Relaxed structures from a DFT study of W on Bi's site in BiSbTe3 (P2/m)

They can include metastable forms and reference structures, such as a clean host or a free molecule. Learned potentials proposed many of the starting structures, and made any amorphous part.

A periodic cell (Bi9Sb10Te30W, charge +3), relaxed in r2SCAN+rVV10 with forces of up to 0.23 eV/Å left:
50
Lattice="-7.5259 8.6777 0.0044 5.0161 4.3389 10.3884 2.5098 8.6777 -10.3928" pbc="T T T"
Sb 1.264 10.806 -8.384
Bi -2.509 13.011 -8.391
Te -3.675 15.463 -6.913
Te 0.084 8.664 -6.683
Te 0.114 12.969 -6.723
Te -1.206 10.841 -3.754
Te -1.204 15.156 -3.757
Te -1.209 6.518 -3.747
Te 2.461 8.677 -3.73
Te -5.117 12.999 -3.66
Te 2.47 13.031 -3.702
Bi -2.485 13.032 -2.051
Bi 4.996 12.967 -2.069
Sb 1.249 6.517 -1.968
Bi -2.474 8.67 -2.043
Sb -6.262 10.807 -2.032
Sb 1.244 10.804 -2.005
Sb 1.234 15.184 -1.955
Bi -2.502 17.353 -2.023
Te -0.011 4.377 0.029
Te 3.767 6.498 0.036
Te -0.001 8.687 0.003
Te 3.772 10.864 0.018
Te -0.01 12.97 0.039
Te 0.007 17.355 0.009
Te 3.77 15.18 0.053
Te -3.911 6.705 0.16
Te -7.288 8.677 0.229
Te -3.885 10.628 0.186
Sb -1.254 6.434 1.93
W -5.031 8.673 1.861
Bi 2.568 4.355 2.01
Bi 2.471 8.685 2.044
Sb -1.245 10.909 1.989
Sb 6.243 10.862 1.992
Sb -1.225 15.232 2.024
Bi 2.476 13.031 2.072
Te -2.799 8.656 3.403
Te 1.382 1.888 3.49
Te 1.166 6.483 3.723
Te 5.118 8.718 3.706
Te -2.422 13.021 3.721
Te 1.133 10.826 3.772
Te 1.215 15.231 3.778
Te 3.817 6.538 6.646
Te -3.699 10.82 6.615
Te -0.121 8.677 6.716
Te -0.078 13.048 6.672
Bi 2.554 8.666 8.357
Sb -1.26 10.836 8.351

A periodic cell (Bi9Sb10Te30W, charge +1, atomic moments summing to 1.8 μB), relaxed in r2SCAN+rVV10:
50
Lattice="-7.5259 8.6777 0.0044 5.0161 4.3389 10.3884 2.5098 8.6777 -10.3928" pbc="T T T"
Sb 1.298 10.823 -8.397
Bi -2.501 13.033 -8.366
Te -3.676 15.438 -6.925
Te 0.083 8.661 -6.702
Te 0.102 12.989 -6.701
Te -1.206 10.85 -3.763
Te -1.209 6.508 -3.748
Te 2.435 8.677 -3.707
Te -5.11 13.013 -3.666
Te 2.475 13.008 -3.695
Te -1.21 15.161 -3.737
Bi -2.494 13.026 -2.067
Bi 5.004 12.969 -2.067
Sb 1.249 6.506 -1.982
Bi -2.5 8.669 -2.031
Sb -6.288 10.838 -1.967
Sb 1.245 10.8 -1.999
Bi -2.501 17.332 -2.022
Sb 1.265 15.174 -1.928
Te 0.001 4.346 -0.007
Te 0.002 8.687 -0.001
Te 3.758 10.854 0.007
Te -0.01 12.994 0.018
Te -3.755 15.182 0.01
Te 3.763 15.175 -0.003
Te 0.011 17.335 -0.007
Te -3.874 6.684 0.137
Te -7.313 8.673 0.169
Te -3.868 10.66 0.164
W -5.022 8.673 1.84
Bi 2.515 4.338 2.034
Sb -1.268 6.472 1.991
Bi 2.463 8.671 2.043
Sb -1.252 10.901 2.021
Sb 6.256 10.874 1.996
Bi 2.477 13.041 2.048
Sb -1.228 15.222 2.011
Te -2.755 8.658 3.392
Te 1.372 1.91 3.501
Te 5.114 8.706 3.69
Te -2.426 13.019 3.716
Te 1.175 6.488 3.772
Te 1.163 10.834 3.768
Te 1.215 15.219 3.776
Te 3.798 6.541 6.648
Te -3.693 10.826 6.623
Te -0.099 8.681 6.728
Te -0.085 13.033 6.707
Bi 2.531 8.674 8.35
Sb -1.264 10.832 8.379

A periodic cell (Bi9Sb10Te30W, charge -1), relaxed in r2SCAN+rVV10 with forces of up to 0.17 eV/Å left:
50
Lattice="-7.5259 8.6777 0.0044 5.0161 4.3389 10.3884 2.5098 8.6777 -10.3928" pbc="T T T"
Sb 1.271 10.827 -8.378
Bi -2.49 12.999 -8.388
Te -3.631 15.428 -6.971
Te 0.084 8.658 -6.697
Te 0.101 12.99 -6.702
Te -1.209 6.513 -3.777
Te -1.216 10.839 -3.779
Te 2.449 8.691 -3.742
Te -5.109 13.043 -3.676
Te 2.522 12.958 -3.687
Te -1.214 15.136 -3.749
Bi -2.484 12.999 -2.086
Sb 1.253 6.502 -2.02
Bi -2.521 8.675 -2.049
Sb 1.299 10.795 -2.002
Bi 5.074 12.975 -2.047
Bi -2.463 17.299 -2.045
Sb -6.304 10.861 -1.89
Sb 1.307 15.135 -1.89
Te 0.027 4.309 -0.065
Te -0.022 8.674 0
Te 3.738 10.836 -0.018
Te 0.002 13.003 -0.003
Te -3.757 15.197 -0.022
Te 3.766 15.175 -0.037
Te 0 17.301 -0.01
Te -3.869 6.704 0.161
Te -7.317 8.681 0.161
Te -3.869 10.616 0.165
W -5.021 8.67 1.924
Bi 2.549 4.347 2.01
Sb -1.242 6.467 1.979
Bi 2.457 8.672 2.007
Sb 6.26 10.864 2.025
Bi 2.476 13.016 2.007
Sb -1.225 15.212 1.972
Sb -1.246 10.869 2.072
Te 1.417 1.881 3.439
Te -2.791 8.601 3.366
Te 1.187 6.46 3.742
Te 5.108 8.681 3.679
Te -2.439 13.002 3.729
Te 1.184 10.824 3.768
Te 1.217 15.199 3.751
Te -3.683 10.833 6.608
Te 3.767 6.551 6.67
Te -0.107 8.685 6.707
Te -0.103 12.984 6.683
Bi 2.501 8.716 8.358
Sb -1.247 10.853 8.356

A periodic cell (Bi9Sb10Te30W, charge -1, atomic moments summing to 1.9 μB), relaxed in r2SCAN+rVV10:
50
Lattice="-7.5259 8.6777 0.0044 5.0161 4.3389 10.3884 2.5098 8.6777 -10.3928" pbc="T T T"
Sb 1.308 10.838 -8.409
Bi -2.505 13.042 -8.357
Te -3.635 15.447 -6.911
Te 0.108 8.664 -6.712
Te 0.122 12.992 -6.718
Te -1.221 6.502 -3.754
Te -1.203 10.849 -3.757
Te 2.447 8.69 -3.682
Te -5.097 13.05 -3.659
Te 2.482 12.997 -3.675
Te -1.2 15.154 -3.703
Sb 1.252 6.494 -1.983
Bi -2.5 8.678 -2.037
Sb 1.283 10.811 -1.977
Bi -2.479 13.012 -2.05
Bi 5.007 12.997 -2.025
Bi -2.492 17.337 -1.997
Sb -6.297 10.842 -1.94
Sb 1.261 15.173 -1.893
Te -0.012 4.336 -0.036
Te -0.008 8.684 0.005
Te 3.76 10.843 0.012
Te 0.005 13.009 0.015
Te -3.761 15.179 0.006
Te 3.775 15.182 0.006
Te 0.019 17.335 0.006
Te -3.859 6.669 0.119
Te -7.337 8.679 0.121
Te -3.864 10.679 0.125
W -5.018 8.677 1.8
Bi 2.492 4.33 2.018
Sb -1.272 6.488 1.951
Sb -1.28 10.852 2.014
Sb 6.301 10.868 2.007
Bi 2.482 13.026 2.047
Sb -1.24 15.2 1.997
Bi 2.466 8.67 2.052
Te -2.754 8.652 3.391
Te 1.385 1.921 3.486
Te 5.124 8.683 3.681
Te -2.449 12.999 3.692
Te 1.166 6.491 3.753
Te 1.176 10.83 3.77
Te 1.22 15.215 3.769
Te 3.763 6.526 6.657
Te -0.144 8.684 6.728
Te -3.707 10.831 6.652
Te -0.109 13.034 6.713
Bi 2.486 8.68 8.328
Sb -1.281 10.857 8.398

A periodic cell (Bi9Sb10Te30W, charge -3), relaxed in r2SCAN+rVV10 with forces of up to 0.11 eV/Å left:
50
Lattice="-7.5259 8.6777 0.0044 5.0161 4.3389 10.3884 2.5098 8.6777 -10.3928" pbc="T T T"
Sb 1.267 10.849 -8.381
Bi -2.59 13.041 -8.288
Te -3.607 15.475 -6.872
Te 0.098 8.675 -6.691
Te 0.112 12.995 -6.712
Te -1.286 6.501 -3.797
Te -1.173 10.888 -3.791
Te 2.422 8.72 -3.733
Te 2.528 13.004 -3.695
Te -5.1 13.111 -3.711
Te -1.215 15.174 -3.734
Sb 1.237 6.485 -2.057
Bi -2.472 12.992 -2.108
Bi -2.557 8.665 -2.036
Sb 1.306 10.818 -1.992
Bi 5.035 13.012 -2.012
Bi -2.495 17.279 -1.992
Sb -6.301 10.83 -1.889
Sb 1.302 15.158 -1.861
Te -0.011 4.319 -0.084
Te 3.747 6.531 -0.045
Te -0.035 8.714 -0.012
Te 3.759 10.837 0.003
Te -0.007 13.028 -0.009
Te 3.765 15.189 -0.019
Te 0.01 17.353 -0.03
Te -3.837 6.699 0.108
Te -7.305 8.696 0.129
Te -3.901 10.631 0.185
Sb -1.282 6.47 1.934
W -5.041 8.617 1.899
Sb -1.276 15.182 1.929
Bi 2.461 4.359 2.016
Bi 2.412 8.667 2.016
Sb -1.283 10.872 2.01
Bi 2.477 13.016 2.011
Sb 6.286 10.82 2.085
Te -2.818 8.607 3.35
Te 1.463 1.814 3.431
Te 5.095 8.676 3.672
Te -2.467 13.026 3.67
Te 1.148 6.489 3.759
Te 1.163 10.839 3.76
Te 1.198 15.191 3.757
Te -3.677 10.869 6.632
Te 3.764 6.545 6.674
Te -0.19 8.702 6.69
Te -0.112 13.032 6.704
Bi 2.446 8.695 8.346
Sb -1.316 10.841 8.383

A periodic cell (Bi9Sb10Te30W, charge -3, atomic moments summing to 1.9 μB), relaxed in r2SCAN+rVV10:
50
Lattice="-7.5259 8.6777 0.0044 5.0161 4.3389 10.3884 2.5098 8.6777 -10.3928" pbc="T T T"
Sb 1.288 10.866 -8.413
Bi -2.52 13.049 -8.374
Te -3.613 15.443 -6.892
Te 0.1 8.646 -6.713
Te 0.114 12.968 -6.731
Te -1.259 6.511 -3.788
Te -1.179 10.863 -3.754
Te 2.444 8.738 -3.685
Te -5.109 13.09 -3.661
Te -1.194 15.152 -3.701
Te 2.512 13.018 -3.638
Bi -2.503 8.68 -2.06
Sb 1.236 6.484 -2
Sb 1.307 10.794 -1.963
Bi -2.47 13.013 -2.044
Bi 5.045 12.988 -2.002
Bi -2.479 17.321 -2.005
Sb -6.294 10.852 -1.899
Sb 1.298 15.134 -1.836
Te -0.022 4.338 -0.048
Te 3.732 6.496 -0.023
Te -0.025 8.683 0.008
Te 3.774 10.836 0.024
Te -0.005 13.006 0.027
Te 3.8 15.195 0.012
Te 0.005 17.338 0.007
Te -3.848 6.657 0.096
Te -7.324 8.694 0.132
Te -3.856 10.666 0.129
W -5 8.657 1.82
Bi 2.489 4.312 2.005
Sb -1.277 6.5 1.955
Bi 2.447 8.675 2.035
Sb -1.269 10.87 2.006
Sb 6.31 10.883 2.021
Bi 2.493 13.036 2.032
Sb -1.257 15.205 1.973
Te -2.779 8.612 3.392
Te 1.429 1.895 3.48
Te 1.158 6.476 3.742
Te 5.108 8.671 3.66
Te -2.456 12.993 3.675
Te 1.168 10.831 3.758
Te 1.218 15.213 3.752
Te 3.765 6.521 6.665
Te -0.173 8.71 6.749
Te -3.708 10.823 6.652
Te -0.122 13.051 6.732
Bi 2.464 8.686 8.311
Sb -1.273 10.861 8.423

A periodic cell (Bi9Sb10Te30W, charge -2, atomic moments summing to 1.4 μB), relaxed in r2SCAN+rVV10:
50
Lattice="-7.5259 8.6777 0.0044 5.0161 4.3389 10.3884 2.5098 8.6777 -10.3928" pbc="T T T"
Sb 1.285 10.844 -8.409
Bi -2.516 13.041 -8.377
Te -3.625 15.437 -6.904
Te 0.1 8.651 -6.72
Te 0.104 12.971 -6.724
Te -1.237 6.517 -3.785
Te -1.199 10.856 -3.771
Te 2.437 8.712 -3.704
Te 2.502 12.99 -3.663
Te -5.106 13.084 -3.674
Te -1.195 15.152 -3.723
Bi -2.506 8.675 -2.058
Bi -2.476 13.009 -2.067
Sb 1.246 6.499 -2.007
Sb 1.298 10.793 -1.978
Bi 5.047 12.981 -2.024
Bi -2.469 17.312 -2.022
Sb -6.292 10.863 -1.912
Sb 1.298 15.121 -1.864
Te -0.007 4.327 -0.058
Te 3.75 6.502 -0.025
Te -0.027 8.682 0.008
Te 3.757 10.831 0.002
Te -0.003 13.005 0.013
Te 3.789 15.185 -0.013
Te 0.009 17.323 -0.012
Te -3.847 6.656 0.104
Te -7.33 8.689 0.117
Te -3.844 10.665 0.134
W -5.007 8.656 1.817
Bi 2.497 4.308 2.001
Sb -1.267 6.485 1.961
Bi 2.447 8.672 2.029
Sb -1.249 10.87 2.025
Sb 6.306 10.856 2.013
Bi 2.492 13.03 2.021
Sb -1.244 15.199 1.967
Te -2.787 8.604 3.38
Te 1.426 1.89 3.478
Te 1.163 6.475 3.743
Te 5.114 8.677 3.665
Te -2.445 13.001 3.684
Te 1.209 15.199 3.749
Te 1.182 10.831 3.765
Te -3.687 10.822 6.636
Te 3.774 6.523 6.662
Te -0.143 8.693 6.721
Te -0.11 13.029 6.706
Bi 2.479 8.686 8.317
Sb -1.247 10.849 8.376

A periodic cell (Bi9Sb10Te30W, atomic moments summing to 2.5 μB), relaxed in r2SCAN+rVV10:
50
Lattice="-7.5259 8.6777 0.0044 5.0161 4.3389 10.3884 2.5098 8.6777 -10.3928" pbc="T T T"
Sb 1.316 10.836 -8.4
Bi -2.506 13.042 -8.355
Te -3.664 15.44 -6.913
Te 0.103 8.661 -6.71
Te 0.109 13 -6.698
Te -1.216 10.847 -3.759
Te -1.214 6.507 -3.75
Te 2.434 8.68 -3.697
Te -5.097 13.046 -3.673
Te 2.478 12.995 -3.689
Te -1.21 15.15 -3.713
Sb 1.248 6.504 -1.987
Bi -2.509 8.671 -2.027
Sb 1.254 10.807 -1.99
Sb -6.293 10.852 -1.968
Bi -2.493 13.011 -2.047
Bi 5.011 12.978 -2.035
Bi -2.498 17.328 -2.005
Sb 1.267 15.161 -1.923
Te -0.007 4.337 -0.022
Te -0.002 8.687 0.003
Te 3.748 10.848 0
Te 0.004 13.011 0.006
Te -3.757 15.182 0.01
Te 3.765 15.177 -0.004
Te 0.018 17.334 -0.005
Te -3.868 6.675 0.134
Te -7.344 8.677 0.133
Te -3.86 10.681 0.146
W -5.026 8.68 1.804
Bi 2.493 4.335 2.03
Sb -1.277 6.501 1.991
Sb -1.26 10.861 2.012
Sb 6.298 10.868 1.999
Bi 2.484 13.032 2.047
Sb -1.235 15.204 2.006
Bi 2.476 8.676 2.054
Te -2.749 8.67 3.404
Te 1.373 1.921 3.5
Te 5.124 8.683 3.692
Te -2.441 13.005 3.699
Te 1.169 6.498 3.769
Te 1.18 10.831 3.778
Te 1.21 15.212 3.774
Te -3.695 10.828 6.644
Te 3.785 6.529 6.652
Te -0.112 8.678 6.712
Te -0.095 13.034 6.7
Bi 2.508 8.668 8.338
Sb -1.261 10.841 8.378

A periodic cell (Bi9Sb10Te30W, charge +2, atomic moments summing to 0.9 μB), relaxed in r2SCAN+rVV10:
50
Lattice="-7.5259 8.6777 0.0044 5.0161 4.3389 10.3884 2.5098 8.6777 -10.3928" pbc="T T T"
Sb 1.299 10.814 -8.397
Bi -2.506 13.017 -8.379
Te -3.678 15.448 -6.932
Te 0.081 8.664 -6.698
Te 0.112 12.961 -6.721
Te -1.207 6.525 -3.753
Te 2.444 8.682 -3.715
Te -1.216 10.846 -3.747
Te -5.115 13.009 -3.659
Te 2.469 13.019 -3.692
Te -1.207 15.155 -3.738
Bi 4.995 12.979 -2.066
Sb 1.253 6.522 -1.98
Bi -2.481 8.673 -2.026
Sb -6.281 10.821 -2.007
Sb 1.242 10.805 -1.991
Bi -2.495 13.029 -2.05
Bi -2.503 17.344 -2.029
Sb 1.244 15.174 -1.937
Te -0.015 4.371 0.02
Te 3.768 6.509 0.015
Te 0.002 8.688 0.001
Te 3.763 10.857 0.008
Te -0.006 12.991 0.019
Te 3.779 15.189 0.027
Te 0.006 17.344 0.004
Te -3.89 6.698 0.167
Te -7.292 8.654 0.2
Te -3.883 10.642 0.178
W -5.038 8.664 1.842
Bi 2.54 4.341 2.021
Sb -1.259 6.445 1.966
Sb -1.254 10.9 2.012
Sb 6.244 10.869 1.999
Sb -1.226 15.226 2.018
Bi 2.472 8.677 2.052
Bi 2.473 13.034 2.057
Te -2.79 8.665 3.379
Te 1.402 1.895 3.504
Te 5.11 8.703 3.703
Te -2.424 13.013 3.716
Te 1.175 6.479 3.751
Te 1.148 10.832 3.767
Te 1.213 15.216 3.773
Te 3.797 6.544 6.63
Te -3.689 10.835 6.63
Te -0.105 8.682 6.716
Te -0.077 13.045 6.695
Bi 2.547 8.674 8.335
Sb -1.251 10.829 8.357

A periodic cell (Bi19Sb20Te60W, charge +1, atomic moments summing to 1.7 μB), relaxed in r2SCAN+rVV10:
100
Lattice="10.0357 4.3389 -10.3972 -2.5098 13.0166 10.3928 12.5419 4.3389 10.384" pbc="T T T"
Te 11.388 6.218 -6.922
Te 7.601 4.317 -6.695
Te 13.882 6.512 -3.758
Te 9.973 4.342 -3.694
Te 6.314 6.461 -3.707
Te 9.979 8.669 -3.68
Bi 5.033 4.329 -2
Sb 8.787 6.489 -1.985
Sb 16.283 6.489 -1.97
Bi 12.549 8.665 -2.016
Sb 8.754 10.834 -1.978
Te 7.518 4.335 0.027
Te 3.763 6.493 0.019
Te 11.283 6.503 0.013
Te 7.531 8.675 0.005
Te 15.06 8.685 0.014
Te 11.291 10.85 -0.012
Te 18.831 10.852 0.019
Te 7.519 13.009 -0.018
Te 15.036 13.044 0.015
Te 3.658 1.993 0.159
Te 11.174 15.364 0.15
Te 7.748 17.359 0.159
W 10.032 17.348 1.803
Bi 2.503 4.325 2.032
Sb 6.286 6.515 2.012
Sb 13.813 6.504 1.993
Bi 10.023 8.685 2.038
Bi 17.546 8.665 2.045
Sb 13.803 10.831 2.006
Sb 21.336 10.827 1.973
Sb 6.285 10.85 1.991
Bi 10.02 13.017 2.015
Sb 6.283 15.203 1.985
Sb 13.782 15.151 1.98
Bi 10.02 4.333 2.051
Bi 2.495 8.669 2.051
Bi 17.554 13.022 2.056
Te 12.263 17.347 3.395
Te 8.867 15.44 3.459
Te 5.086 4.331 3.695
Te 5.084 8.685 3.699
Te 12.611 8.661 3.691
Te 5.107 13.026 3.676
Te 12.599 13.003 3.685
Te 20.17 12.969 3.689
Te 16.196 15.191 3.749
Te 1.18 6.488 3.772
Te 8.722 6.512 3.763
Te 16.238 6.495 3.753
Te 16.234 10.832 3.753
Te 8.707 10.864 3.756
Te 11.358 10.86 6.648
Te 11.35 15.196 6.635
Te 18.868 15.166 6.633
Te 3.838 6.545 6.692
Te 11.365 6.521 6.672
Te -0.078 8.709 6.73
Te 7.46 8.699 6.731
Te 14.995 8.672 6.737
Te 3.827 10.869 6.658
Te 14.981 13.01 6.717
Te 7.467 13.052 6.708
Te 3.821 15.188 6.665
Te 14.951 17.37 6.7
Te 7.484 4.372 6.761
Bi 10.048 4.334 8.373
Sb 13.791 6.515 8.404
Bi 2.52 8.677 8.358
Bi 10.049 8.699 8.382
Sb -1.261 10.847 8.413
Sb 13.774 10.848 8.421
Sb 6.262 10.882 8.411
Bi 2.519 13.021 8.375
Bi 10.047 13.028 8.361
Bi 17.558 13.007 8.383
Sb 6.266 15.182 8.411
Sb 13.771 15.183 8.39
Bi 17.558 17.335 8.358
Bi 10.044 17.356 8.351
Sb 6.286 6.54 8.457
Te 12.536 8.669 10.404
Te 8.777 10.855 10.403
Te 5.01 13.021 10.397
Te 12.539 13.009 10.402
Te 8.779 15.191 10.4
Te 16.298 15.177 10.389
Te 12.544 17.352 10.394
Te 16.312 19.521 10.383
Sb 11.307 10.847 12.391
Bi 7.499 13.023 12.417
Sb 3.747 15.202 12.375
Sb 11.295 15.184 12.39
Bi 15.043 17.356 12.419
Te 10.091 13.005 14.079
Te 6.171 15.17 14.149
Te 13.729 15.182 14.141
Te 10.104 17.347 14.084
Te 8.86 15.193 17.063
Te 12.484 17.367 17.103

A periodic cell (Bi19Sb20Te60W, charge +2, atomic moments summing to 1 μB), relaxed in r2SCAN+rVV10:
100
Lattice="10.0357 4.3389 -10.3972 -2.5098 13.0166 10.3928 12.5419 4.3389 10.384" pbc="T T T"
Te 11.395 6.208 -6.932
Te 7.592 4.31 -6.703
Te 13.884 6.508 -3.756
Te 9.968 4.333 -3.694
Te 6.311 6.46 -3.716
Te 9.981 8.662 -3.687
Bi 5.046 4.33 -2.01
Sb 8.798 6.506 -2.007
Sb 16.271 6.469 -1.976
Bi 12.555 8.666 -2.009
Sb 8.747 10.831 -1.97
Te 7.506 4.314 0.049
Te 3.766 6.488 0.024
Te 11.283 6.497 0.01
Te 7.526 8.664 0.005
Te 15.055 8.684 0.018
Te 11.292 10.843 -0.017
Te 18.838 10.839 0.023
Te 7.529 13 -0.022
Te 15.03 13.042 0.018
Te 3.647 1.971 0.169
Te 11.18 15.365 0.153
Te 7.77 17.35 0.176
W 10.023 17.341 1.784
Bi 2.506 4.332 2.036
Bi 10.032 4.335 2.05
Sb 6.286 6.517 2.016
Sb 13.812 6.502 1.994
Bi 10.024 8.679 2.037
Bi 17.535 8.664 2.046
Sb 6.293 10.841 1.981
Sb 13.796 10.819 2.012
Sb 21.328 10.826 1.983
Bi 10.022 13.002 2.016
Sb 13.798 15.129 1.969
Sb 6.269 15.196 1.986
Bi 2.503 8.664 2.054
Bi 17.556 13.011 2.053
Te 12.237 17.334 3.36
Te 8.872 15.437 3.453
Te 5.091 4.33 3.69
Te 5.092 8.688 3.701
Te 12.605 8.656 3.691
Te 5.11 13.035 3.657
Te 12.597 13.003 3.681
Te 20.178 12.952 3.687
Te 16.192 15.179 3.74
Te 1.18 6.485 3.775
Te 8.727 6.509 3.763
Te 16.232 6.486 3.753
Te 16.231 10.829 3.754
Te 8.708 10.858 3.753
Te 11.352 15.193 6.632
Te 18.862 15.16 6.633
Te 3.848 6.535 6.687
Te 11.38 6.513 6.674
Te -0.084 8.704 6.729
Te 7.472 8.687 6.734
Te 3.833 10.854 6.65
Te 11.358 10.853 6.652
Te 7.47 13.047 6.704
Te 14.981 12.997 6.713
Te 3.825 15.181 6.656
Te 14.961 17.366 6.698
Te 7.475 4.374 6.756
Te 14.989 8.649 6.753
Bi 10.031 4.326 8.357
Sb 13.791 6.507 8.384
Bi 2.526 8.666 8.355
Bi 10.056 8.699 8.391
Sb -1.258 10.834 8.404
Sb 6.273 10.875 8.405
Sb 13.77 10.852 8.436
Bi 2.53 13.011 8.358
Bi 10.049 13.024 8.362
Bi 17.55 13.005 8.383
Sb 6.265 15.167 8.41
Sb 13.777 15.176 8.385
Bi 10.037 17.343 8.352
Bi 17.559 17.325 8.364
Sb 6.295 6.533 8.459
Te 12.539 8.66 10.41
Te 8.777 10.846 10.4
Te 5.004 13.011 10.395
Te 12.544 13 10.405
Te 8.776 15.183 10.4
Te 16.298 15.172 10.387
Te 12.545 17.346 10.39
Te 16.325 19.522 10.398
Sb 11.312 10.844 12.383
Bi 7.501 13.009 12.408
Sb 3.758 15.224 12.351
Sb 11.289 15.171 12.397
Bi 15.03 17.346 12.417
Te 10.086 12.996 14.078
Te 6.15 15.164 14.121
Te 13.727 15.175 14.14
Te 10.099 17.336 14.086
Te 8.871 15.184 17.063
Te 12.475 17.357 17.096

A periodic cell (Bi19Sb20Te60W, charge +3), relaxed in r2SCAN+rVV10:
100
Lattice="10.0357 4.3389 -10.3972 -2.5098 13.0166 10.3928 12.5419 4.3389 10.384" pbc="T T T"
Te 11.396 6.212 -6.989
Te 7.595 4.318 -6.73
Te 6.324 6.461 -3.762
Te 13.878 6.494 -3.787
Te 9.983 4.327 -3.735
Te 9.977 8.637 -3.72
Bi 5.054 4.342 -2.061
Sb 8.801 6.506 -2.035
Sb 16.266 6.46 -2.008
Bi 12.554 8.636 -2.048
Sb 8.747 10.834 -1.993
Te 7.522 13 -0.055
Te 7.502 4.314 0.022
Te 3.766 6.484 0.011
Te 11.284 6.5 -0.016
Te 7.526 8.661 -0.028
Te 15.054 8.681 -0.008
Te 18.835 10.848 0.014
Te 11.29 10.854 -0.029
Te 11.16 15.403 0.146
Te 3.629 1.95 0.16
Te 7.775 17.346 0.162
W 10.011 17.357 1.801
Sb 21.306 10.825 1.937
Sb 6.245 15.199 1.944
Bi 10.028 4.332 2.027
Bi 2.541 4.37 1.982
Sb 6.302 6.53 2.003
Sb 13.81 6.49 1.985
Bi 2.509 8.68 2.033
Bi 10.029 8.663 2.018
Bi 17.521 8.662 2.029
Sb 13.813 10.806 1.998
Sb 6.294 10.852 1.96
Bi 10.053 12.974 1.966
Bi 17.542 13.012 2.033
Sb 13.781 15.137 1.951
Te 8.892 15.46 3.39
Te 12.238 17.354 3.35
Te 5.111 13.056 3.641
Te 5.097 4.359 3.675
Te 1.196 6.475 3.735
Te 16.229 6.49 3.744
Te 5.101 8.711 3.687
Te 12.608 8.665 3.681
Te 8.727 10.878 3.717
Te 12.602 13.009 3.66
Te 20.161 12.966 3.653
Te 16.173 15.195 3.717
Te 8.733 6.523 3.755
Te 16.226 10.833 3.755
Te 3.826 6.524 6.642
Te 11.38 6.501 6.638
Te 11.361 10.841 6.622
Te 3.832 10.857 6.617
Te 3.831 15.167 6.62
Te 11.352 15.185 6.591
Te 18.873 15.159 6.594
Te 7.48 4.35 6.702
Te 14.978 8.637 6.703
Te -0.075 8.682 6.699
Te 7.46 8.68 6.695
Te 7.474 13.026 6.676
Te 14.973 12.989 6.681
Te 14.953 17.348 6.665
Bi 10.022 4.338 8.329
Sb 13.792 6.505 8.341
Bi 2.536 8.666 8.329
Sb -1.264 10.838 8.346
Bi 2.536 13.014 8.307
Bi 10.054 13.022 8.333
Bi 17.562 13.03 8.332
Bi 10.04 17.33 8.327
Bi 17.557 17.332 8.334
Sb 6.269 6.514 8.39
Bi 10.053 8.7 8.354
Sb 6.283 10.867 8.381
Sb 13.763 10.851 8.402
Sb 6.279 15.162 8.381
Sb 13.772 15.173 8.356
Te 5.006 8.708 10.407
Te 12.541 8.663 10.379
Te 8.778 10.844 10.377
Te 5.009 13.028 10.365
Te 12.546 12.999 10.382
Te 8.78 15.182 10.378
Te 16.296 15.167 10.361
Te 12.548 17.349 10.367
Te 16.327 19.52 10.382
Sb 11.313 10.841 12.347
Sb 3.762 15.231 12.328
Bi 7.5 13.013 12.391
Sb 11.29 15.164 12.393
Bi 15.019 17.345 12.405
Te 10.089 13.002 14.066
Te 6.144 15.175 14.107
Te 13.729 15.179 14.138
Te 10.098 17.342 14.073
Te 8.855 15.183 17.022
Te 12.474 17.344 17.044
